compound & space group & theory & DOS within ~0.4 eV of E$_F$ [states/eV per atom] \\
\hline
NbMoAl10 & R-3 & SCAN & 0.216 \\